Computed values

revPBE+D3(BJ) gives Sb3Ga4As7 (R3m) (remark: doubtful: it includes the strain energy of another functional's geometry) a heat of formation of 0.0 eV atom⁻¹.

PBE predicts that Cs2PtC2 (cesium platinum carbide) (P-3m1) ((10-10) biaxial strain, ε = -2.25%) has a computed direct gap Eg,dir of 1.087 eV.